1. Sc7CBr12 (space group #146), S incorporated on the Br sublattice (S_Br) (site 3 of 4), 1 in 24: DFT-PBEsol N(E) within ~0.4 eV of EF 0.427 states/eV per atom
2. V2WTaSe8 (space group #44), Sb incorporated on the vanadium sublattice (Sb_V), 1 in 4: DFT (LDA) N(E) within ~0.4 eV of EF 0.627 states/eV per atom, net spin magnetic moment per cell 0.003 Bohr magnetons, largest single-site spin moment (m_max) 0.002 Bohr magnetons
3. MgTiPd14 (space group P4/mmm), neutral Pd vacancy (site 1 of 5), 32-atom cell: TM N(E) within ~0.4 eV of EF 1.078 states/eV per atom
4. Pt2RhFe5 (space group #139), Ru incorporated on the Rh sublattice (Ru_Rh), 1 in 4: DFT-PBEsol N(E) within ~0.4 eV of EF 1.196 states/eV per atom, spin polarization P close to the Fermi level -13.75 %, net spin magnetic moment per cell 54.82 Bohr magnetons, largest single-site spin moment (m_max) 2.773 Bohr magnetons
5. Ta2W2VC5 (space group I4/mmm): HSE12s N(E) within ~0.4 eV of EF 0.383 states/eV per atom
6. ThCr2Si2-type BaRu2As2 (space group I4/mmm): DFT (LDA) N(E) within ~0.4 eV of EF 0.423 states/eV per atom
7. AuCuIn (space group I4mm), Sn substituting for In, 20% Sn: LAK N(E) within ~0.4 eV of EF 0.284 states/eV per atom
8. RhIn6 (space group P4/mmm), Zn substituting for In (site 1 of 3), 2.78% Zn: DFT-PBEsol N(E) within ~0.4 eV of EF 0.425 states/eV per atom
9. Zn2AgY5 (space group #69): HSE12 N(E) within ~0.4 eV of EF 0.725 states/eV per atom
10. Ca8Sb5P (space group #82), neutral vacancy on the Ca sublattice (V_Ca) (site 2 of 2), 28-atom cell: DFT-PBEsol N(E) within ~0.4 eV of EF 0.364 states/eV per atom
11. Ba2LaRuS5O (space group I4mm): DFT-r2SCAN (remark: not the ground state) N(E) within ~0.4 eV of EF 0.398 states/eV per atom, spin polarization P close to the Fermi level -18.12 %, largest single-site spin moment (m_max) 1.494 Bohr magnetons
12. InTe-II, Ru incorporated on the In sublattice (Ru_In), 1 in 16: optB86b-vdW N(E) within ~0.4 eV of EF 0.419 states/eV per atom
13. Mo4W2C5Si (space group #156), Sb incorporated on the Si sublattice (Sb_Si), 1 in 4: HSEsol N(E) within ~0.4 eV of EF 0.262 states/eV per atom
14. Mo2ZrN3 (space group #193), neutral vacancy on the N sublattice (V_N), 36-atom cell: WC N(E) within ~0.4 eV of EF 0.468 states/eV per atom
15. Cu5Ni4 (space group #139), Mn incorporated on the Ni sublattice (Mn_Ni), 1 in 12: DFT-PBEsol N(E) within ~0.4 eV of EF 0.969 states/eV per atom, spin polarization P close to the Fermi level -11.13 %, net spin magnetic moment per cell 5.364 Bohr magnetons, largest single-site spin moment (m_max) 3.242 Bohr magnetons
16. Hg2Ca3As4 (space group #12): DFT (LDA) N(E) within ~0.4 eV of EF 0.143 states/eV per atom
17. PdRuSb (space group #216): MS-B86bl N(E) within ~0.4 eV of EF 0.583 states/eV per atom
18. MoW3Nb3Ta (space group #160): MGGAC N(E) within ~0.4 eV of EF 0.735 states/eV per atom
19. Sc3HfAl8 (space group Cm): DFT-r2SCAN N(E) within ~0.4 eV of EF 0.443 states/eV per atom
20. Pt2B (space group #194), F incorporated on the B sublattice (F_B), 1 in 8: DFT-HSE06 N(E) within ~0.4 eV of EF 0.325 states/eV per atom
21. AlRu4Ti3 (space group #47), neutral vacancy on the Ti sublattice (V_Ti) (14-fold site), 32-atom cell: r2SCAN+SOC N(E) within ~0.4 eV of EF 0.540 states/eV per atom
22. Pt8Y2P (space group #8), neutral N at an interstitial site (N_i), 33-atom cell: DFT-HSE06 N(E) within ~0.4 eV of EF 0.340 states/eV per atom
23. Ca5Sr3 (space group #65), Y incorporated on the Sr sublattice (Y_Sr) (next to 10 Ca and 2 Sr), 16.7% Y: TM N(E) within ~0.4 eV of EF 1.334 states/eV per atom
24. Ti6CN5 (space group #164), P incorporated on the N sublattice (P_N) (site 3 of 3), 1 in 20: GAM N(E) within ~0.4 eV of EF 0.398 states/eV per atom
25. IrMgBa2O6 (space group #225), Sr incorporated on the Mg sublattice (Sr_Mg), 1 in 4: DFT-PBEsol (remark: not the ground state; doubtful) N(E) within ~0.4 eV of EF 0.635 states/eV per atom, largest single-site spin moment (m_max) 0.000 Bohr magnetons, spin polarization P close to the Fermi level 8.51 %
26. CuCa2N2 (space group #139): DFT-r2SCAN N(E) within ~0.4 eV of EF 0.601 states/eV per atom
27. AlCu5Co2 (space group #166), Ni incorporated on the Co sublattice (Ni_Co), 12.5% Ni: DFT-r2SCAN N(E) within ~0.4 eV of EF 0.466 states/eV per atom, spin polarization P close to the Fermi level -39.50 %, net spin magnetic moment per cell 14.02 Bohr magnetons, largest single-site spin moment (m_max) 2.023 Bohr magnetons
28. GaInNb4C2 (space group #187), neutral Ar at an interstitial site (Ar_i), 32-atom cell: DFT-PBEsol N(E) within ~0.4 eV of EF 0.405 states/eV per atom
29. CaF2-type CoSi2, Cd incorporated on the Si sublattice (Cd_Si), 6.25% Cd: DFT-PBEsol N(E) within ~0.4 eV of EF 0.438 states/eV per atom
30. MgNi2O4 (space group Cmcm), Ge substituting for Ni, 1 in 12: DFT-PBEsol N(E) within ~0.4 eV of EF 0.362 states/eV per atom, spin polarization P close to the Fermi level 10.60 %, net spin magnetic moment per cell 11.56 Bohr magnetons, largest single-site spin moment (m_max) 0.935 Bohr magnetons
31. FeRuSrGe2 (space group #119): DFT-r2SCAN N(E) within ~0.4 eV of EF 0.518 states/eV per atom, spin polarization P close to the Fermi level -26.10 %, largest single-site spin moment (m_max) 2.337 Bohr magnetons
32. Heusler AlFe2Mn (space group #225): DFT (LDA) (remark: not the ground state) N(E) within ~0.4 eV of EF 1.017 states/eV per atom, spin polarization P close to the Fermi level 67.61 %, largest single-site spin moment (m_max) 2.017 Bohr magnetons